First-principles data

- Sc3Cu2 (P4/mmm): DFT (r2SCAN) Bader partial charge averaged over Sc sites 1.13 e, Bader partial charge averaged over Cu sites -1.62 e
- Mg3Pt (P63cm): DFT (r2SCAN) Bader partial charge averaged over Mg sites 1.48 e, Bader partial charge averaged over Pt sites -4.45 e